Calculated properties

- a-InGaZnO4 (cooling rate 270 K/ps), O atom (bonded to 2 Ga and 1 Zn; to 2 Ga and 2 Zn without the defect; 3.37 Å from the defect) at an O vacancy (charge +2; the missing O was bonded to 1 In, 1 Ga and 1 Zn; nearest metals Ga at 1.7 Å, Zn at 2.4 Å, In at 2.9 Å, Zn at 3.1 Å and In at 3.6 Å): r²SCAN (remark: not checked against measurements; a learned potential made the glass; the structure isn't a minimum in HSE06; without the cell's charged background, about 0.2 eV higher per unit of positive charge; with the core hole its sign may differ) initial-state O 1s binding-energy shift (relative to its element's mean in the defect-free film) 0.35 eV, initial-state O 1s binding-energy shift (relative to the same atom without the defect) -0.48 eV
- a-In–Ga–Zn–O with cation ratio In:Ga:Zn = 10:1:1, O atom (bonded to 4 In; 3.37 Å from the defect) at an O vacancy (charge 0; the missing O was bonded to 2 In and 1 Zn; nearest metals In at 1.7 Å, In at 1.9 Å, Zn at 2.1 Å, In at 3.4 Å and In at 3.5 Å): r²SCAN (remark: not checked against measurements; a learned potential made the glass; it may ionize in a larger cell; with the core hole its sign may differ) initial-state O 1s binding-energy shift (relative to its element's mean in the defect-free film) 0.22 eV, initial-state O 1s binding-energy shift (relative to the same atom without the defect) 0.04 eV
- a-In–Ga–Zn–O with cation ratio In:Ga:Zn = 2:1:2, O atom (neighbours Zn at 1.96 Å (which has 4 O), Zn at 2.06 Å (5 O), In at 2.11 Å (4 O), In at 2.17 Å (6 O)), no defects, quench #1: r²SCAN (remark: not checked against measurements; a learned potential made the glass) initial-state O 1s binding-energy shift (relative to its element's mean in the defect-free film) 0.40 eV
- a-InGaO (In:Ga = 1:1), O atom (bonded to 3 In and 1 Ga; 2.82 Å from the defect) at an O vacancy holding one H (charge -1; as H on metal; the missing O was bonded to 1 In and 2 Ga; nearest metals Ga at 1.9 Å, Ga at 2.1 Å, In at 2.2 Å, In at 3.5 Å and Ga at 3.7 Å): r²SCAN (remark: not checked against measurements; a learned potential made the glass; metals trap two of the electrons, and in HSE06 such forms are almost never as stable as charge +1; without the cell's charged background, about 0.2 eV higher per unit of positive charge; with the core hole its sign may differ) initial-state O 1s binding-energy shift (relative to its element's mean in the defect-free film) 0.73 eV, initial-state O 1s binding-energy shift (relative to the same atom without the defect) -0.07 eV